Compound & Space group & Case & Method & Remark & Result \\
\hline
3C-gallium(III) phosphide & - & Te_P–Va_Ga center, charge +1, spin 3/2, about C3v symmetry, nucleus: P with 4 Ga at 2.36 Å, 3.79 Å from the atom with the most spin, mean of 6 alike & r²SCAN on HSE06 geometries & the ground state is unsure; the isotropic part lacks core polarization & isotropic ³¹P hyperfine coupling constant 13.4 MHz; dipolar ³¹P hyperfine coupling T (A∥ = A_iso + 2T) 6.55 MHz \\
InGaZnO4 (R3m) with Re on 11.1% of the In sites (1.4×10²¹ cm⁻³) & - & crystal with Ga and Zn in separate layers, periodic array of neutral dopants, at the undoped r2SCAN lattice, no spin-orbit coupling & r²SCAN & not checked against measurements & calculated average position of the spin-majority impurity-derived gap band with respect to the valence band top 0.91 eV; calculated E_min − E_VBM for the majority-spin impurity band in the gap 0.75 eV; calculated height of the majority-spin in-gap dopant band top above the VB edge 1.00 eV; in-gap impurity band filling (majority spin) 100 %; Re site-projected character of the majority-spin impurity band (IB) within the bandgap 66 %; weight of the majority-spin in-gap impurity band on the neighbors of Re 17 % \\
MoN (molybdenum mononitride) & Pnma, No. 62 & Pd diffusing by the vacancy mechanism, on the Mo site, paired with a V_Mo, axes b < c < a & r²SCAN & a structure wasn't relaxed in its final electronic state & Bader charge of Pd in the lowest-energy configuration 0.51 e; μ(Pd) in the lowest-energy state 0 Bohr magnetons; relaxation volume Ω_rel of the lowest-energy state -2.3 Å3; shortest Pd–N interatomic distance in the most stable configuration 2.05 Å \\
bare Rh(111) & - & band of the umbrella of CH3 bonded to Al (one mode per cell) at the reacting site before the step Cl* + AlMe2* → AlMe2Cl (earlier: AlMe2Cl monomer dissociates at its bond to Cl), 1.0 nm² cell & PBEsol & not checked against measurements & infrared intensity per cell for polarization perpendicular to the surface 5.1 km/mol \\
CH4 on α-cristobalite SiO2 (101) with 4.9 Cl per square nanometre & - & undissociated, 0.61 molecules/nm² & r²SCAN+rVV10 & - & deformation energy of the surface 0.00 eV; adsorbate deformation energy 0.00 eV; adsorbate-slab interaction energy, excluding deformation energies -0.14 eV; E_ads,nl (nonlocal dispersion part of the adsorption energy) -0.11 eV; ZPE change on adsorption 0.04 eV; ω_max of the adsorbate (harmonic) 3152 cm⁻¹ \\
the reaction Ni(CH2CHCH2)(Cp)* → Ni(CH2CCH2)(Cp)* + H* on Ni-terminated δ-Ni2Si(100) (axes b < a < c) precovered with 3.8 Cl per nm² & - & 1.05 nm² cell & rev-vdW-DF2 & this method missed its lab check on clean surfaces' barriers; the layer rearranges into a higher form than its reference, and a lower one may exist & forward activation barrier from the adsorbed reactant 1.38 eV; transition-state energy referenced to the vapor-phase reactant -0.95 eV; E_TS(covered) − E_TS(clean), both relative to the gas phase 0.80 eV \\
the reaction SiH3CH3* → SiH2CH3* + H* on Si-terminated C54-TiSi2(111) precovered with 10.3 Cl per nm² & - & 1.36 nm² cell & RPBE//rev-vdW-DF2 & the surface itself rearranges; the layer rearranges into a lower form than its reference; the layer has a lower arrangement that the search missed; the barrier may be too high, as the path starts above the reactants' lowest state; counts from the reactant's rearranged layer; the top may be too high, as its layer is in a higher form than the reactant's; may include a further rebuilding of the surface; the reactant is unbound in this method, so this means little & forward activation barrier from the adsorbed reactant 2.26 eV \\
silylation channel of the gas-phase SiH3N(CH3)2 + Si2Cl6 reaction leading to SiH3SiCl3 + SiCl3N(CH3)2 & - & - & ωB97X-D3(BJ) & - & entropy change of the reaction at 298 K and 1 bar 14.6 J/(mol K); ΣZPE(products) − ΣZPE(reactants) -0.1 kJ mol⁻¹ \\
pristine Ta(110) & - & ordered monolayer of the phosphonic acid C12H11O3P (R-PO(OH)2 → RPO3H* + ½ H2, R = biphenyl-4-yl), grafting density 3.72 molecules/nm², 2 per simulation cell & rev-vdW-DF2 & not checked against measurements & average reaction energy per adsorbate (uncoated surface and gas as reference, negative = favourable) -3.60 eV; grafting energy per unit area from the vapour onto the ungrafted surface (negative = favourable) -13.4 eV/nm²; substrate work function before coating 4.99 eV \\
amorphous ternary oxide containing gallium and zinc in a mole ratio of 2 to 1 & - & O atom (bonded to 1 Ga and 3 Zn; 3.06 Å from the defect) at interstitial H (charge -1; as H on metal; nearest metals Zn at 1.7 Å, Ga at 1.7 Å, Ga at 2.8 Å, Ga at 3.0 Å and Ga at 3.4 Å) & r²SCAN & such values missed their lab check; a learned potential made the glass; usually not the lowest form at this charge & NQCC C_Q for ¹⁷O 2.00 MHz; quadrupole asymmetry parameter η 0.58 \\
formation of Ir(CO)4 and OH from IrH(CO)4 and a free O atom via gas-phase abstraction & - & - & ωB97M-V//ωB97X-D3(BJ) & - & Eckart tunneling correction factor for the highest transition state at 100 °C 1; Eckart tunneling correction factor for the highest transition state at 200 °C 1; Eckart tunneling correction factor for the highest transition state at 300 °C 1; Eckart tunneling correction factor for the highest transition state at 400 °C 1 \\
Ru(CO)4 adsorbed on Ru/Si-terminated CsCl-type RuSi(110) precovered with 16.5 Ru per nm² & - & 0.97 nm² cell & r²SCAN+rVV10//rev-vdW-DF2 & the same calculation in rev-vdW-DF2 missed its lab check on clean surfaces; the program warned about an electronic state; an adsorbed state may be short-lived; it may split as it lands & surface binding energy of the adsorbate, E_b (negative if bound) -6.30 eV \\
amorphous phase of In-Ga-Zn-O with 3:1:1 cation stoichiometry & - & In atom (bonded to 5 O; to 6 O without the defect; 2.63 Å from the defect) at an O vacancy holding one H (charge -1; as H on metal; the missing O was bonded to 4 In; nearest metals In at 2.1 Å, In at 2.1 Å, In at 2.5 Å, In at 2.6 Å and In at 2.8 Å) & LAK on r²SCAN geometries & such values missed their lab check, which had only other elements; a learned potential made the glass; it may ionize in a larger cell; metals trap two of the electrons, and in HSE06 such forms are almost never as stable as charge +1 & ¹¹⁵In quadrupolar coupling constant C_Q 226 MHz \\
amorphous In-Ga oxide (In:Ga = 1:5) & - & In atom (with a share of the trapped electrons; neighbours O at 2.15, 2.17, 2.19 and 2.44 Å; H at 1.89 Å; nearest metal Ga at 2.66 Å; 1.74 Å from the defect) at an O vacancy holding one H (charge -1; as H on metal; the missing O was bonded to 1 In and 2 Ga; nearest metals Ga at 1.6 Å, In at 1.7 Å, Ga at 2.2 Å, Ga at 3.3 Å and In at 3.4 Å) & r²SCAN & not checked against measurements; a learned potential made the glass; metals trap two of the electrons, and in HSE06 such forms are almost never as stable as charge +1; includes a lasting rearrangement of the glass; without the cell's charged background, about 0.2 eV higher per unit of positive charge; with the core hole its sign may differ & initial-state In 1s core-level binding energy shift relative to the In average in the defect-free film -0.05 eV; initial-state contribution to the In 1s binding energy shift, referenced to the same atom with no defect present -0.11 eV \\
TiN(100) (clean surface) & - & B atom (bonded to 3 H, and to N and 2 Ti of the surface) of intact adsorbed BH3, adsorbed at an areal density of 0.86/nm² & RPBE ΔSCF on r²SCAN+rVV10 geometries & its lab check passed, but had no case like this & E_B(B 1s) (E_F = 0, calibrated to one experimental line) 190.28 eV \\
elementary step RuF5* → RuF4* + F* on CH3-covered Ru(0001) with 5.9 preadsorbed CH3 per nm² & - & slab area 1.02 × 10⁻¹⁴ cm² per cell & RPBE//rev-vdW-DF2 & - & forward activation barrier from the adsorbed reactant 0.62 eV; transition-state energy referenced to the vapor-phase reactant -1.68 eV; E_TS(covered) − E_TS(clean), both relative to the gas phase 0.88 eV \\